CuCo₃ in P6̄m2, no. 187 by PET-OMat-S (machine-learned potential) (remark: without LO-TO splitting) -> highest zone-center phonon 277 cm-1